First-principles data

When an atomically thin sheet of AlB3N2P2 [No. 8] (2 monolayers) is calculated with PBE+D3(BJ) (remark: doubtful), the CBM depth below vacuum is 3.8 eV.